Simulation summary

GGA-PBEsol predicts that tetragonal Yb2Eu2Bi2O (I4/mmm, no. 139) (+4.5% (001) biaxial strain) has an ε_⊥ (normal to the (001) plane) of -1.987 %.
GGA-PBEsol predicts that tetragonal Ir5CoAl4 (P4/mmm, no. 123) (-0.5% (001) biaxial strain) has an ε_⊥ (normal to the (001) plane) of 0.651 %.
r2SCAN meta-GGA predicts that tetragonal zircon BiVO4 (I41/amd) (+2.4% biaxial strain in the (001) plane) has an ε_⊥ (normal to the (001) plane) of -1.383 %.
GGA-PBEsol predicts that tetragonal UPd2Si2 (I4/mmm, no. 139) (+1.2% (001) biaxial strain) has an ε_⊥ (normal to the (001) plane) of -1.194 %.
GGA-PBEsol predicts that tetragonal Mn3Ir (I4/mmm, no. 139) (-1.2% (001) biaxial strain) has an ε_⊥ (normal to the (001) plane) of 1.205 %.
r2SCAN meta-GGA gives tetragonal Ir3Al (I4/mcm, no. 140) (-1% (001) biaxial strain) an ε_⊥ (normal to the (001) plane) of 0.915 %.
r2SCAN meta-GGA predicts that tetragonal Cr5B3 (I4/mcm, no. 140) (-1.5% (001) biaxial strain) has an ε_⊥ (normal to the (001) plane) of 1.040 %.
r2SCAN meta-GGA predicts that tetragonal Ag2CoSnS4 (I-4, no. 82) (-1% (001) biaxial strain) has an ε_⊥ (normal to the (001) plane) of 1.503 %.
HSE06 hybrid DFT predicts that tetragonal MgBeSi2As4 (I-4, no. 82) (-2% (001) biaxial strain) has an ε_⊥ (normal to the (001) plane) of 1.844 %.
r2SCAN meta-GGA predicts that tetragonal Pt5LiAg2 (I4/mmm, no. 139) (+3% (001) biaxial strain) has an ε_⊥ (normal to the (001) plane) of -3.603 %.
r2SCAN meta-GGA gives VW4Ge3 (I4/mcm) (-1.5% biaxial strain in the (001) plane) an ε_⊥ (normal to the (001) plane) of 1.218 %.
r2SCAN meta-GGA predicts that tetragonal CaRuO4 (I41/amd, no. 141) (-2% (001) biaxial strain) has an ε_⊥ (normal to the (001) plane) of 1.278 %.
r2SCAN meta-GGA gives TiRh4Zn2Ge (P4/mmm) (+2% biaxial strain in the (001) plane) an ε_⊥ (normal to the (001) plane) of -2.560 %.
r2SCAN meta-GGA predicts that tetragonal Ti4CoCu3 (I4mm, no. 107) (-1.6% (001) biaxial strain) has an ε_⊥ (normal to the (001) plane) of 2.353 %.
HSE06 hybrid DFT gives BeCu2GeS4 (I-4) (-0.5% biaxial strain in the (001) plane) an ε_⊥ (normal to the (001) plane) of 0.536 %.
r2SCAN meta-GGA gives tetragonal ordered GaP0.4As0.2Sb0.4 (I-4m2, no. 119) (-1% (001) biaxial strain) an ε_⊥ (normal to the (001) plane) of 0.858 %.
HSE06 hybrid DFT gives monoclinic Ba3In2As2P2 (Cm, no. 8) (+1.5% (001) biaxial strain) (remark: doubtful: the result may have an error that comes from the set-up or the analysis) an ε_⊥ (normal to the (001) plane) of 2.027 %.
r2SCAN meta-GGA predicts that Ni5CuGa4 (P4/mmm) (-0.8% biaxial strain in the (001) plane) has an ε_⊥ (normal to the (001) plane) of 1.338 %.
r2SCAN meta-GGA predicts that tetragonal CuSbAs2 (I-42d, no. 122) (-3% (001) biaxial strain) has an ε_⊥ (normal to the (001) plane) of 3.254 %.
r2SCAN meta-GGA gives Zr2Ta3NbN2 (P4mm) (+1.6% biaxial strain in the (001) plane) an ε_⊥ (normal to the (001) plane) of -1.378 %.
r2SCAN meta-GGA predicts that D022 Pd3In (-1% (001) biaxial strain) has an ε_⊥ (normal to the (001) plane) of 1.527 %.
GGA-PBEsol predicts that tetragonal CoPt7 (I4/mmm, no. 139) (+0.8% (001) biaxial strain) has an ε_⊥ (normal to the (001) plane) of -0.945 %.
r2SCAN meta-GGA predicts that tetragonal Mg5PdIn2 (I4/mmm, no. 139) (-0.5% (001) biaxial strain) has an ε_⊥ (normal to the (001) plane) of 0.594 %.
HSE06+D3 predicts that rhombohedral La2PbI2 (R-3m, no. 166) (-0.5% (001) biaxial strain) has an ε_⊥ (normal to the (001) plane) of 0.401 %.
r2SCAN meta-GGA predicts that tetragonal Mo8Cr (I4/mmm, no. 139) (+2% (001) biaxial strain) has an ε_⊥ (normal to the (001) plane) of -1.208 %.
GGA-PBEsol predicts that tetragonal CoPt6Sn (P4/mmm, no. 123) (+1% (001) biaxial strain) has an ε_⊥ (normal to the (001) plane) of -1.354 %.
r2SCAN meta-GGA predicts that tetragonal ordered Sr2.5Ca0.5Cd2 (P4/mmm, no. 123) (-1% (001) biaxial strain) has an ε_⊥ (normal to the (001) plane) of 0.853 %.
GGA-PBEsol predicts that tetragonal SmAg2Ge2 (I4/mmm, no. 139) (+2% (001) biaxial strain) has an ε_⊥ (normal to the (001) plane) of -1.807 %.
r2SCAN meta-GGA gives tetragonal MoRh (P4/mmm, no. 123) (-0.8% (001) biaxial strain) an ε_⊥ (normal to the (001) plane) of 0.677 %.
r2SCAN meta-GGA gives Ag6GeSO8 (I41/amd) (+0.5% biaxial strain in the (001) plane) an ε_⊥ (normal to the (001) plane) of -0.676 %.
r2SCAN meta-GGA gives AgHg2GaTe4 (I-42m) (-0.75% biaxial strain in the (001) plane) an ε_⊥ (normal to the (001) plane) of 0.997 %.
GGA-PBEsol gives tetragonal CuZr2Sb3 (P-4m2, no. 115) (+1% (001) biaxial strain) an ε_⊥ (normal to the (001) plane) of -0.859 %.